Crystal; Space group; System; Theory; Density of states within about 0.4 eV of the Fermi level [states/eV per atom]
TiMo5IrAg; Pmm2; -; OFR2; 0.986
AlCu₂Hf; P6₃/mmc; neutral vacancy on the Cu sublattice, 32-atom supercell; DFT (LDA); 0.412
Ga₂Hf₅N₃; R3̄m; neutral Ga-on-N antisite defect (site 1 of 2), 40-atom supercell; DFT (r2SCAN); 0.335
Au₃RhHf₂; P4mm; neutral vacancy on the Au sublattice (next to 1 Au, 5 Hf and 4 Rh), 24-atom supercell; optB88-vdW; 0.459
BaGa2Ge2; P-3m1; Cu substituting for Ge, 16.7% Cu; DFT (r2SCAN); 0.297
MgSrBa₂; P4mm; -; DFT (r2SCAN); 1.290
Ta₂ZrHfSe₈; Cm; -; mBEEF; 0.389
Mo₈P₅; Pm; As incorporated on the P sublattice (site 3 of 5), 1/10 substitution; DFT (r2SCAN); 0.552